When a Fe-for-Ru substitution in VRuF6Cl2 (Fm-3m, #225) (1 out of 4) is calculated with DFT (PBE) (remark: doubtful: the cells may be in different spin or electronic states, so their differences needn't come from the stated change), the energy of substitution is -3.49 eV.
When a N-for-O substitution in Bi2SrO6 (P-31m, #162) (1 out of 18) is calculated with DFT (PBEsol) (remark: doubtful), the maximum site-projected spin moment is 0.629 μ_B.
We ran DFT (r2SCAN) on Nb4LiNa3O12 (C2, #5) and found that its ΔH_f is -2.70 eV per atom.
When AlIn3P2O10 (P1) is calculated with DFT (PBEsol), the volume per atom is 12.4 Å³ per atom.
When Zn3HgCdPbSe6 (Cm, #8) is calculated with rev-vdW-DF2 (remark: doubtful: it includes the strain energy of another functional's geometry), the ΔH_f is -0.48 eV per atom.
When the (010) surface of LiSbSe2 (Cm, #8) (11.2 Å thin film) is calculated with HSE06@PBE, the computed smallest direct gap is 0.467 eV.
We ran WC on HfLi3Na5O6 (R3, #146) (remark: doubtful: it includes the strain energy of another functional's geometry) and found that its enthalpy of mixing ΔH_mix from the R-3 end members Li8HfO6 and Na8HfO6 is 9.392 meV atom⁻¹.
When an Al-for-Fe substitution in CsCl-type CoFe (1 out of 16) is calculated with DFT (PBEsol) (remark: doubtful), the density of electronic states g(E) within roughly 0.4 eV on either side of the Fermi level is 0.704 states/eV per atom and the spin polarization near E_F is -51.47 %.
We ran DFT (PBEsol) on a film, in (110) orientation, of AlTa (~12 Å slab cut parallel to {100} of the cubic parent structure, with In occupying the outermost Al sites) and found that its mean NN distance is 2.803 Å, its vertical height h between the lowest and highest atoms is 10.56 Å and its substituent–host NN distance in the slab is 2.905 Å.
When the (100) surface of In3PAsSb (Imm2) (6.5 Å film) is calculated with DFT (r2SCAN), the mean NN distance is 2.635 Å, the z_max − z_min of the slab's atomic positions is 5.194 Å and the min. internuclear distance is 2.561 Å.
We ran DFT (LDA) on 1T-NiTe2 (P-3m1) and found that its density of electronic states g(E) within roughly 0.4 eV on either side of the Fermi level is 0.521 states/eV per atom.
When Li4H8O4BrCl3 (Pm, #6) is calculated with PBE+D2 (remark: doubtful: it includes the strain energy of another functional's geometry), the enthalpy of mixing ΔH_mix from the Cmcm end members LiH2OCl and LiH2OBr is 2.680 meV atom⁻¹.